DFT results

According to r2SCAN on r2SCAN+rVV10 geometries, a surface Zn atom (bonded to 4 O; 1.3 Å below the adsorbate-free surface's top heavy atom) beside the adsorbed product of the step OH* + CF3COOH → O2CCF3* + H2O on hydroxylated wurtzite ZnO(0001), with 5.6 bridging OH per nm² (coverage 0.92 per nm²) (remark: the slab has an unscreened polarization field; the product may have lower forms) has a Zn Bader charge (ground state) of 1.29 e and a Zn Bader charge (core-hole state, incl. hole charge) of 1.86 e.